DFT results

With one-shot HSE06 on r2SCAN+rVV10 orbitals and geometries, we obtain for a free-standing (112) film of 8 cation layers cut from tetragonal (P42/nmc) ZrO2 (indexed on a 3.6 × 3.6 × 5.2 Å cell, with 2 H2O taken up on each face per 37 Å² cell) (remark: not checked against measurements; it may have no barrier to the lower form; sensitive to the arrangement of H; only metastable) a shift in bulk-based ionization potential from the bare-slab value (averaged over both surfaces) of 0.72 eV.
Calculations on a freestanding (11-20)-oriented film of wurtzite ZnO (P63mc, 10 cation layers thick) (after adsorption of 3 HF per 29 Å² on each of the two surfaces) with one-shot HSE06 on r2SCAN+rVV10 orbitals and geometries (remark: not checked against measurements; sensitive to the arrangement of H) yield a shift in bulk-based ionization potential from the bare-slab value (averaged over both surfaces) of 0.56 eV.
With one-shot HSE06 on r2SCAN+rVV10 orbitals and geometries, we obtain for a substrate-free HfO2 film with a thickness of 8 cation layers, cut parallel to the (011) plane of the polar Pca21 crystal (slab at +1.5% equibiaxial strain, polar axis along [001], coverage of 1 OH⁻ (positive face) and 1 H⁺ (negative face) per 38 Å²) (remark: not checked against measurements; sensitive to the arrangement of H) a shift in bulk-based ionization potential from the bare-slab value (averaged over both surfaces) of 0.49 eV.
Calculations on a free-standing (101) film of 12 cation layers cut from polar orthorhombic (Pca21) Hf0.5Zr0.5O2 (polar axis c, Hf and Zr in alternate planes, with 3 H2O taken up on each face and 1 × (H⁺ taken off on the positive face and H⁺ added on the negative face) per 37 Å² cell) with one-shot HSE06 on r2SCAN+rVV10 orbitals and geometries (remark: not checked against measurements; some molecules are loosely bound and turn easily; sensitive to the arrangement of H) yield a shift in bulk-based ionization potential from the bare-slab value (averaged over both surfaces) of -0.96 eV.
Calculations on free-standing TiO2 in the rutile structure (P42/mnm, (110) slab, thickness = 4 cation layers) (2×1 supercell, 2 HCl adsorbed on each surface per 38 Å² cell) with one-shot HSE06 on r2SCAN+rVV10 orbitals and geometries (remark: not checked against measurements; sensitive to the arrangement of H) yield a shift in bulk-based ionization potential from the bare-slab value (averaged over both surfaces) of 0.00 eV.
With one-shot HSE06 on r2SCAN+rVV10 orbitals and geometries, we obtain for an unsupported 5-cation-layer slab model of the (111) surface of cubic fluorite CeO2 (Fm-3m) (after adsorption of 1 H2O per 51 Å² on each of the two surfaces) (remark: not checked against measurements; sensitive to the arrangement of H) a shift in bulk-based ionization potential from the bare-slab value (averaged over both surfaces) of 0.06 eV.